DFT results

Formula & Case & Theory & Remark & Result \\
\hline
gas-phase reaction YCp3(NHMe2) → YCp3 + HNMe2 & - & CCSD(T)//PBE0-D3(BJ) & not checked against measurements & BDE at 298 K 80.5 kJ mol⁻¹ \\
the gas-phase reaction SiF(OMe)3 → Si(OMe)3 + F & - & r2SCAN-D4//PBE0-D3(BJ) & - & BDE at 298 K 666.8 kJ mol⁻¹ \\
gas-phase reaction CrO2F2 → CrO2F + F & - & CCSD(T)//PBE0-D3(BJ) & the program warned about an electronic state; a large T1 diagnostic & BDE at 298 K 415.7 kJ mol⁻¹ \\
the gas-phase reaction GeCl3(NCO) → GeCl3 + NCO & - & ωB97M(2)//PBE0-D3(BJ) & not checked against measurements & BDE at 298 K 390.8 kJ mol⁻¹ \\
the gas-phase reaction Cu(hfac)(CO) → Cu(hfac) + CO & hfac: hexafluoroacetylacetonato & CCSD(T)//PBE0-D3(BJ) & - & BDE at 298 K 153.0 kJ mol⁻¹ \\
the gas-phase reaction Nb(vinyl)F4 → NbF4 + vinyl & - & ωB97M-V//PBE0-D3(BJ) & not checked against measurements & BDE at 298 K 261.1 kJ mol⁻¹; G(products) − G(reactants) at 298 K and 1 bar 208 kJ mol⁻¹; G(products) − G(reactants) at 500 K and 1 bar 171 kJ mol⁻¹; G(products) − G(reactants) at 700 K and 1 bar 135 kJ mol⁻¹ \\
gas-phase reaction NbCl5(AsH3) → NbCl5 + AsH3 & - & ωB97M-V//PBE0-D3(BJ) & not checked against measurements & BDE at 298 K 40.7 kJ mol⁻¹; G(products) − G(reactants) at 298 K and 1 bar -4 kJ mol⁻¹; G(products) − G(reactants) at 500 K and 1 bar -36 kJ mol⁻¹; G(products) − G(reactants) at 700 K and 1 bar -67 kJ mol⁻¹ \\
gas-phase reaction GaH3(NMe3) → GaH3 + NMe3 & - & PBE0-D3(BJ) & this method missed its lab check & BDE at 298 K 103.6 kJ mol⁻¹; entropy change of the reaction at 298 K and 1 bar 149 J/(mol K) \\
the gas-phase reaction SeMe(vinyl) → SeMe + vinyl & - & PBE0-D3(BJ) & not checked against measurements & BDE at 298 K 306.1 kJ mol⁻¹; entropy change of the reaction at 298 K and 1 bar 170 J/(mol K) \\
gas-phase reaction BiH2Ph → BiH2 + Ph & - & CCSD(T)//PBE0-D3(BJ) & not checked against measurements & BDE at 298 K 244.7 kJ mol⁻¹ \\
gas-phase reaction Ta(OH)5 → Ta(OH)4 + OH & - & CCSD(T)//PBE0-D3(BJ) & not checked against measurements & BDE at 298 K 477.5 kJ mol⁻¹ \\
gas-phase reaction MoO2(Me-amd)2 → MoO2(Me-amd) + Me-amd & Me-amd: N,N'-dimethylacetamidinato & PBE0-D3(BJ) & not checked against measurements & BDE at 298 K 262.6 kJ mol⁻¹; entropy change of the reaction at 298 K and 1 bar 211 J/(mol K) \\
gas-phase reaction PHCl2 → PCl2 + H & - & ωB97M(2)//PBE0-D3(BJ) & - & BDE at 298 K 304.3 kJ mol⁻¹ \\
gas-phase reaction CoI(CO)4 → Co(CO)4 + I & - & ωB97M(2)//PBE0-D3(BJ) & far from the other functionals & BDE at 298 K 194.2 kJ mol⁻¹ \\
gas-phase reaction GaMe2(NEtMe) → GaMe(NEtMe) + Me & - & PBE0-D3(BJ) & not checked against measurements & BDE at 298 K 311.3 kJ mol⁻¹; entropy change of the reaction at 298 K and 1 bar 148 J/(mol K) \\
gas-phase reaction Ti(SiH3)Cl3 → TiCl3 + SiH3 & - & ωB97M-V//PBE0-D3(BJ) & not checked against measurements & BDE at 298 K 155.5 kJ mol⁻¹; G(products) − G(reactants) at 298 K and 1 bar 109 kJ mol⁻¹; G(products) − G(reactants) at 500 K and 1 bar 76 kJ mol⁻¹; G(products) − G(reactants) at 700 K and 1 bar 45 kJ mol⁻¹ \\